{"formula": "bixbyite In2O3", "sg": "Ia-3", "case": "complex formed by indium-site silicon and indium-site zinc, charge +1, spin 1/2, on the In site with 6 O at a mean 2.19 Å and the In site with 6 O at a mean 2.19 Å, about C1 symmetry, nucleus: In with 6 O at 2.12 to 2.33 Å, 2.12 Å from the atom with the most spin", "xc": "DD-PBE0 on HSE06 geometries", "remark": "a lower, rearranged state exists", "indium-115 quadrupole coupling constant eQV_zz/h [MHz]": -85.5, "Voronoi atomic spin population ρ [electrons]": -0.009}